DFT results

LiCa2C3H in P4/mbm, Li vacancy by hybrid DFT (HSE06) -> transition level above valence band (0/-1) 0.00 eV, transition level below conduction band (0/-1) 2.00 eV
Cu2NiZn5 in I4/mmm, (101) slab, outermost layer half a plane of Zn, subsurface Zn and Cu by DFT (r2SCAN) -> outer atoms move out from slab middle (Zn) -0.23 Å
CdSiP2 in I-42d, Cd on P's site by hybrid DFT (HSE06) (remark: further charges may be stable) -> transition level above valence band (0/-1) 1.52 eV, transition level below conduction band (0/-1) 0.49 eV
Co2CuIrZr8 in C222, (010) slab, outermost layer half a plane of Zr, subsurface 2 Zr by DFT (r2SCAN) -> tensile surface stress averaged over directions 0.7 N/m
PbS3 in P21/m, (001) slab, outermost layer Pb, subsurface S, from the bulk band edges by r2SCAN+rVV10 -> ionization potential 4.37 eV
Rb2PdSe2 in Immm, (001) surface, ending in Rb over PdSe2 by r2SCAN+rVV10 -> filled surface states above valence top 0.16 eV, tensile surface stress averaged over directions 0.2 N/m
wolframite-type MgMoO4 in P2/c, v_O, site 4g at 0.28 0.39 0.06 by DD-RSH-CAM (remark: further charges may be stable) -> transition level above valence band (+2/+1) 3.40 eV, transition level below conduction band (+2/+1) 1.65 eV, transition level above valence band (+1/0) 4.67 eV, transition level below conduction band (+1/0) 0.38 eV
GeHg2O4 in Fddd, v_Ge by r2SCAN+rVV10 with HSE06 band edges (remark: further charges may be stable) -> transition level above valence band (+3/+1) 0.82 eV, transition level below conduction band (+3/+1) 1.47 eV, transition level above valence band (+1/0) 1.33 eV, transition level below conduction band (+1/0) 0.96 eV, transition level above valence band (0/-1) 1.96 eV, transition level below conduction band (0/-1) 0.33 eV
In3IrPtTi3 in P-6, (11-20) slab, outermost layer half a plane of In, subsurface IrPt and, on the other side, outermost layer half a plane of In, subsurface In by DFT (r2SCAN) -> mean surface energy 1.65 J/m², mean tensile surface stress averaged over directions 2.3 N/m
YCu4Au in F-43m, (111) surface, ending in Au over Cu by DFT (r2SCAN) -> work function 4.51 eV
HfO4Zr in Pc, Ga_Hf-W_Hf pair, an ordered alloy by hybrid DFT (HSE06) (remark: some electrons of Ga_Hf–W_Hf(-7) may be the host's own; Ga_Hf–W_Hf(-7) may not be converged; the host may rearrange around Ga_Hf–W_Hf(-7); some electrons of Ga_Hf(-3) may be the host's own; the host may rearrange around Ga_Hf(-3); some electrons of W_Hf(-4) may be the host's own; a level of Ga_Hf–W_Hf may be missing) -> binding energy (positive if they attract) (Ga_Hf(-3) + W_Hf(-4) → Ga_Hf–W_Hf(-7)) -0.45 eV
Ba2F2Te in I4/mmm, (103) slab, outermost layer F, subsurface Ba by r2SCAN+rVV10 -> filled surface states above valence top 0.45 eV, tensile surface stress averaged over directions 0.7 N/m
monoclinic HfO2 in P21/c, vacancy of Hf next to interstitial H by PBE0 (remark: the host may rearrange around v_Hf–H_i(-5); v_Hf–H_i(-5) may not be converged) -> transition level above valence band (-3/-5) 5.74 eV
BrO4Y3 in Cmcm, v_O, site 4c at 0 0.57 0.25 by hybrid DFT (HSE06) -> transition level above valence band (+2/+1) 3.03 eV, transition level below conduction band (+2/+1) 2.75 eV, transition level above valence band (+1/0) 4.19 eV, transition level below conduction band (+1/0) 1.58 eV
IrTe4V in Cm by r2SCAN+rVV10 -> formation energy -0.38 eV/atom
Cd(CH4N2S)2(SCN)2·2H2O in P-1, v_S, site 2i at 0.24 0.66 0.04, in equilibrium with the phases into which the crystal would decompose by r2SCAN+rVV10 with HSE06 band edges (remark: further charges may be stable) -> formation energy with Fermi level at valence band top (charge 0) 1.33 eV
Ga0.378Al0.622Sb in F-43m, random alloy by r2SCAN+rVV10 -> volume 28.9 Å³/atom
CaNi5Si2 in Immm, (011) slab, outermost layer half a plane of Ca, subsurface Ni by DFT (r2SCAN) -> surface energy 1.78 J/m2
TiO2, N migration by the interstitial mechanism, rutile, charge +3 by hybrid DFT (HSE06) (remark: this method missed its lab check) -> migration barrier (in all three dimensions) 1.23 eV
MoNb3O8 in Cm, (100) slab, outermost layer O, subsurface NbO by DFT (r2SCAN) -> work function 3.96 eV
AlN, C_N-Zn_Al pair by hybrid DFT (HSE06) (remark: C_N–Zn_Al(+3) has rearranged away from the named sites) -> net spin moment (charge +3) 1 μB
Cd2GeP4Sn in I-4 by DFT (r2SCAN) -> energy above hull 4 meV/atom, cohesive energy 3.02 eV/atom, density 4.68 g/cm³, formation energy with spin-orbit coupling -0.170 eV/atom
Sc2Pt3Si2 in Pbam, (010) surface, ending in Sc over Si by DFT (r2SCAN) -> surface energy 1.93 J/m2
Ba3CdO9Ta2 in P-3m1, v_Ba, site 2d at 1/3 2/3 0.34, in the growth that favours it most by r2SCAN with HSE06 band edges (remark: further charges may be stable) -> formation energy with Fermi level in mid gap 0.08 eV
Al4Li9Sn5 in P-3m1, (0001) slab, outermost layer half a plane of Li, subsurface Li and Sn by DFT (r2SCAN) -> work function 2.60 eV
K3LiSi4 in Pnma, (101) surface, ending in 2 K over K by DFT (r2SCAN) -> surface energy 0.34 J/m2
HfS2 in P63/mmc, small electron polaron by r2SCAN+rVV10 (remark: no self-trapped carrier was found) -> trapping energy 0.00 eV
LaSSbZn in R-3m, (10-14) slab, outermost layer ZnS, subsurface LaSb by r2SCAN+rVV10 -> surface energy 0.50 J/m2
YMgCuP2 in P3m1, (10-12) surface, ending in P over Mg, from the bulk band edges by DFT (r2SCAN) -> electron affinity 3.36 eV
ceria (CeO2) in Fm-3m, Fe on Ce's site by r2SCAN with HSE06 band edges (remark: further charges may be stable) -> transition level above valence band (+4/+3) 0.58 eV, transition level below conduction band (+4/+3) 2.93 eV, transition level above valence band (+3/+1) 1.12 eV, transition level below conduction band (+3/+1) 2.39 eV, transition level above valence band (+1/0) 1.16 eV, transition level below conduction band (+1/0) 2.35 eV
Ca2V2O7(O2) in C2/c, (001) surface, ending in O over O by DFT (r2SCAN) -> filled surface states above valence top 0.18 eV, empty surface states below conduction bottom 0.40 eV, tensile surface stress averaged over directions 0.5 N/m
AsGa, Mg_Ga-v_As pair by hybrid DFT (HSE06) -> metastable transition level above valence band (+2/+1) 0.34 eV, metastable transition level below conduction band (+2/+1) 1.01 eV, metastable transition level above valence band (+1/0) 0.00 eV, metastable transition level below conduction band (+1/0) 1.35 eV